| crystal | symmetry | theory | result |
|---|---|---|---|
| ordered AlTe$_{0.5}$Se$_{0.25}$S$_{0.25}$ | P3 | PBE+D3(BJ) | D$_{calc}$ 3.719 g/cm³; average distance from each atom to its closest neighbor 2.499 Å; lattice parameter a 6.673 Å; unit cell dimension c 16.47 Å |
| Bi$_{3}$Mg$_{2}$Ba$_{3}$ | P$\bar{4}$m2 | DFT-PBE | D$_{calc}$ 5.627 g/cm³; average distance from each atom to its closest neighbor 3.487 Å; lattice parameter a 4.961 Å; unit cell dimension c 13.04 Å; average Mg-site bond length (first coordination sphere) 3.452 Å |
| HfZr3N4 | Pm-3m | DFT-PBEsol | D$_{calc}$ 9.021 g/cm³; average distance from each atom to its closest neighbor 2.270 Å; lattice parameter a 4.540 Å; ⟨d⟩ from the Zr site to its 6 NNs 2.270 Å |
| PtMoS$_{4}$ | P$\bar{6}$m2 | PBE+D3(BJ) | D$_{calc}$ 6.466 g/cm³; average distance from each atom to its closest neighbor 2.419 Å; lattice parameter a 3.247 Å; unit cell dimension c 11.80 Å; ⟨d⟩ from the Pt site to its 6 NNs 2.414 Å |